| crystal | symmetry | system | theory | remark | result | expt. |
|---|---|---|---|---|---|---|
| Ag | No. 225 | (111) facet, d_slab = 9.6 Å | SCC-DFTB (tight binding) | - | near-Fermi-level density of states (DOS, window half-width ≈ 0.2 eV) 0.358 states/eV per atom | - |
| NaHS | No. 11 | - | DFT-PBEsol | - | formation energy from the elements -0.71 eV/atom | NaHS (R-3m): formation enthalpy = -237.23 kJ/mol (298 K) |
| Ti3MoN2 | No. 44 | (010) facet, d_slab = 8.3 Å | DFT-PBEsol | - | E_vac − EF 3.65 eV | - |
| tetragonal LiInO2 | - | (100) facet, d_slab = 8.7 Å | DFT-PBEsol | - | electron affinity χ 3.65 eV | - |
| ThGeSe | No. 139 | neutral interstitial H, simulation box of 30 atoms | DFT-r2SCAN | doubtful: the cells may differ in a second way, such as a distortion that only some of them made, so their differences needn't come from the stated change | near-Fermi-level density of states (DOS, window half-width ≈ 0.4 eV) 0.201 states/eV per atom | - |
| NbPSe | No. 71 | (001) facet, d_slab = 12.4 Å | DFT-PBE | - | E_vac − EF 5.04 eV | - |
| In4NP2As | R3m | (11-20) surface, 6.1 Å film | RPBE | - | electron affinity χ 4.11 eV | - |
| Fe2GaO4 | No. 227 | - | DFT-PBEsol | - | formation energy from the elements -1.45 eV/atom | - |
| AlGa2As3 | No. 119 | neutral vacant Ga site, simulation box of 54 atoms | RPBE | doubtful: the moment doesn't fit the electron count, so bands are partly filled on this k-mesh | cell spin magnetic moment 1.25 μB; maximum site-projected spin moment 0.240 μB | - |
| C | - | substitutional F atom in a sheet, 1 of 32 replaced | DFT-PBEsol | - | E_vac − EF 4.89 eV | - |
| MgV2O6 | No. 38 | N on the O site (1-fold site), 1 of 24 replaced | DFT-r2SCAN | - | unit cell dimension a 5.147 Å; length of lattice vector b 5.425 Å; cell length c 9.586 Å; mean dopant–nearest-neighbour distance 1.671 Å; relative change in mean atomic volume 0.349 % | - |
| WMoC | No. 18 | (010) facet, d_slab = 5.2 Å | DFT-PBE | - | nearest-neighbor distance averaged over all atoms 2.075 Å; geometric slab thickness excluding atomic radii 3.791 Å; shortest interatomic distance 2.067 Å | - |
| WVO4 | No. 65 | (100) facet, d_slab = 10.0 Å | DFT-PBE | - | E_vac − EF 4.56 eV | - |
| Ti2GeO6 | No. 5 | - | rigid-ion Morse (force field) | doubtful | atomic volume 18.5 A^3/atom | - |
| WC-type NbN | - | (11-20) facet, d_slab = 4.4 Å | DFT-PBEsol | - | E_vac − EF 3.86 eV | NbN (phase not stated): work function = 3.92 eV |
| In3Cu5O4 | No. 3 | - | DFT-PBEsol | doubtful | near-Fermi-level density of states (DOS, window half-width ≈ 0.4 eV) 0.188 states/eV per atom | - |
| TiGeSi | No. 43 | (100) facet, d_slab = 3.7 Å | DFT-PBE | - | nearest-neighbor distance averaged over all atoms 2.507 Å; geometric slab thickness excluding atomic radii 2.886 Å; shortest interatomic distance 2.473 Å | - |
| BN | No. 187 | sheet, 1L | r2SCAN+rVV10 | - | ionisation energy 6.04 eV | - |
| Mg3CdZn2O6 | No. 1 | - | DFT (LDA) | - | calculated bandgap 1.51 eV | - |
| NiH | No. 225 | (001) facet, d_slab = 9.3 Å | MACE-MPA-0 (machine-learned potential) | - | surface energy 2.55 J m-2 | - |
| InSbSe3 | - | neutral Sb-on-Se antisite defect (next to 3 In and 3 Sb) in a sheet, 35-atom cell, chemical potentials of the pure elements | DFT-r2SCAN | - | energy of formation 1.61 eV | - |
| gray As | - | sheet, 3 monolayers | rev-vdW-DF2 | doubtful | E_vac − EF 4.58 eV | As (R-3m): work function = 3.75 eV (flagged relatively uncertain, photoemission) |
| SiGe | Cm | neutral Ge-on-Si antisite (site 4 of 5), 30-atom cell, Ge-rich | DFT-r2SCAN | doubtful: it includes the strain energy of another functional's geometry | energy of formation 0.01 eV | - |
| AlSb | F-43m | - | PBE+D4 | - | calculated maximum gap around the Fermi energy 1.214 eV; calculated electronic gap between occupied and empty levels 1.214 eV | band gap = 1.58 eV (sphalerite, 300 K, indirect) |
| IrNiGaBi | No. 31 | (100) facet, d_slab = 5.9 Å | DFT-PBEsol | - | surface energy 1.22 J m-2 | - |
| InGa2AlO6 | No. 8 | neutral vacant O site (next to 1 Ga and 2 In), simulation box of 30 atoms | DFT-PBEsol | - | calculated maximum gap around the Fermi energy 2.565 eV; calculated electronic gap between occupied and empty levels 2.565 eV | - |
| CuSn3O4 | No. 99 | Al on the Sn site (site 1 of 3), 16.7% Al doping | rev-vdW-DF2 | - | unit cell dimension a 3.866 Å; cell length c 8.678 Å; average distance from the dopant site to its 4 nearest neighbors 1.851 Å; relative change in mean atomic volume -3.225 % | - |
| CoCuTe4 | No. 14 | - | DFT-PBEsol | - | shortest interatomic distance 2.526 Å | - |
| ZrNb2 | Fd-3m | neutral Nb vacancy, 24-atom cell, Zr-rich | MACE-MPA-0 (machine-learned potential) | - | energy of formation 1.93 eV | - |
| Ti2Ni2GeSi | Pmn21 | - | SevenNet-l3i5 (machine-learned potential) | - | bulk modulus B 162 GPa | - |
| Ba2PdO3 | Immm | (010) surface, 8.3 Å film | DFT-PBE | - | electron affinity χ 2.86 eV | - |
| ZnIn2S4 | - | neutral vacant In site (4-fold site) in a sheet, 28-atom cell, chemical potentials of the pure elements | PW91 | - | energy of formation 3.29 eV | - |